{"formula": "tetragonal PbB2Se4", "sg": "#97", "case": "(100) facet, 7.4 Å slab", "xc": "hybrid DFT (HSE06)", "calculated minimum direct energy gap [eV]": 2.409}
{"formula": "trigonal Ga2Al2NP3", "sg": "#156", "case": "(11-20) facet, 3.7 Å slab", "xc": "hybrid DFT (HSE06)", "calculated minimum direct energy gap [eV]": 3.300}
{"formula": "tetragonal ordered Cd0.6Zn0.4S0.6Te0.4", "sg": "#119", "case": "(100) facet, 6.3 Å slab", "xc": "DFT (PBEsol)", "calculated minimum direct energy gap [eV]": 1.033}
{"formula": "orthorhombic BaYAgSe3", "sg": "#63", "case": "(110) facet, 4.0 Å slab", "xc": "hybrid DFT (HSE06)", "calculated minimum direct energy gap [eV]": 1.951}
{"formula": "monoclinic ordered Mg0.5Hg0.5Se", "sg": "#8", "case": "(010) facet, 10.7 Å slab", "xc": "DFT-LDA", "calculated minimum direct energy gap [eV]": 1.208}
{"formula": "CdGeN2", "case": "(010) film, about 14 Å thick (on the ordered crystal's own axes), with Hg for the outermost Cd", "xc": "HISS", "calculated minimum direct energy gap [eV]": 2.924}
{"formula": "tetragonal RbKCdO2", "sg": "#107", "case": "(110) facet, 11.3 Å slab", "xc": "hybrid DFT (HSE06)", "calculated minimum direct energy gap [eV]": 3.020}
{"formula": "MgS2", "sg": "Pa-3", "case": "(110) surface, 8.6 Å film", "xc": "hybrid DFT (HSE06)", "calculated minimum direct energy gap [eV]": 3.023}